Crystal & Case & Theory & Remark & ΔE‡ (from the adsorbed state) [eV] & Energy of the transition state above the separated reactants [eV] & Barrier for the back reaction of the adsorbed products [eV] & Overall energy barrier including desorption (largest rise from any state to a later one) [eV] \\
\hline
α-cristobalite SiO2(101) with 4.9 single silanols per nm² & reaction O-Mo(NtBu)2(NMe2)* + H2O → O-Mo(NtBu)2(OH)* + HNMe2 (co-reactant's ligand exchange; following O-H* + Mo(NtBu)2(NMe2)2 → O-Mo(NtBu)2(NMe2)* + HNMe2; the grafted Mo is bonded to one O of the surface), 1.63 nm² cell & RPBE//r2SCAN+rVV10 & r2SCAN+rVV10 missed its lab check on barriers & 0.77 & 0.48 & 0.57 & 0.77 \\